[r2SCAN+rVV10] Ta2RuCo5 in Cmmm: V/N = 12 Å³/atom
[PET-MAD-S 1.6 (machine-learned potential)] CsIBrF in I4/mmm: incompressibility = 19 GPa
[DFT-r2SCAN] Ca2AuGa in P4/mmm, neutral Ga vacancy, 32-atom cell: mean outward NN displacement Δr around the defect = 0.005 Å, largest displacement of a host atom = 0.023 Å
[r2SCAN+D3(BJ)] Li2IrI2Br4 in C2/m (remark: doubtful: a missing or small moment may come from starting with too little spin, or none): calculated energy band gap = 0.0 eV
[vdW-DF2] La5In2As in I4/mcm, neutral La vacancy (14-fold site), 32-atom cell, from the pure elements (remark: doubtful: it includes the strain energy of another functional's geometry): formation enthalpy = 0.8 eV
[DFT-PBEsol] LaThPt4Si4 in Cmmm: formation energy = -1.1 eV per atom
[DFT-r2SCAN] In9Sn2Bi in P4/mmm, neutral C interstitial, 24-atom cell, from the pure elements (remark: doubtful: the cells may differ in a second way, such as a distortion that only some of them made, so their differences needn't come from the stated change): formation enthalpy = 2.6 eV
[DFT-PBEsol] Sc2FeRu3C2P2 in Cm: N(E) within ~0.4 eV of E_F = 0.449 states/eV per atom, energy of mixing ΔE_mix (reference states: ScFe2CP and ScRu2CP, both in space group Cmcm) = 11.77 meV/atom
[N12] MnFe2Al3 in P4/mmm (remark: doubtful: it includes the strain energy of another functional's geometry): formation energy = -0.4 eV per atom
[DFT-r2SCAN] chalcopyrite ZnGeP2, substitutional Mg impurity at the Zn site, 1/8 substitution: ΔE_sub = -0.3 eV
[r2SCAN+rVV10] BSe in R-3m, 2D slab, 2L: calculated energy band gap = 2.6 eV
[AM05] Cu2HgSnSe3S in Cm (remark: doubtful: it includes the strain energy of another functional's geometry): formation energy = -0.3 eV per atom
[DFT-r2SCAN] Ti4AlSb in C2/m, (110) surface, 3.4 Å film: work function = 3.1 eV
[SevenNet-0 (machine-learned potential)] HfZr4CN4 in I4mm, substitutional S impurity at the N site (site 2 of 4), 1/20 substitution: ΔE_sub = 1.5 eV
[r2SCAN+SOC] CaPt2ZnSi in P4/nmm: N(E) within ~0.4 eV of E_F = 0.438 states/eV per atom
[DFT-PBEsol] GeSi2 in Pmna, (0 0 1) surface plane, film thickness: 8.3 Å, termination: H: ionization potential (IP) = 4.8 eV
[PET-OMat-S (machine-learned potential)] RuRh3 in I4/mmm: V/N = 14 Å³/atom
[DFT-PBEsol] Li2BaSrBi2 in P-3m1: lowest zone-centre optic mode frequency (negative when imaginary) = 51.80 cm-1
[PET-OMAD-S (machine-learned potential)] Cd3SnS4 in P4/mmm, Se substituting for S (next to 5 Cd and 1 Sn), 1 in 16: ΔE_sub = 0.1 eV
[DFT-HSE06] ZrCoSi in Pnma, (1 0 0) surface plane, t_film = 12.8 Å: calculated energy band gap = 0.0 eV
[N12] AcHO2 in P21: calculated largest energy gap near the Fermi level = 3.681 eV, calculated HOMO-LUMO energy gap ΔE_HL = 3.681 eV
[DFT-HSE06] Cs3H2Br in P-3m1: calculated largest energy gap near the Fermi level = 3.650 eV, calculated HOMO-LUMO energy gap ΔE_HL = 3.650 eV
[DFT-r2SCAN] CrPt5 in P-62m: magnetization M = 0.5 Bohr magnetons per atom
[MS-PBEl] TaVB3 in Cmcm, neutral antisite B on the vanadium sublattice, 50-atom supercell: N(E) within ~0.4 eV of E_F = 0.301 states/eV per atom